Computed values

compound; symmetry; system; functional; calculated direct band gap [eV]
rhombohedral Li2MgHgF6 (lithium magnesium mercury fluoride); #146; +1% strain applied along the [0001] axis; M06-2X; 8.660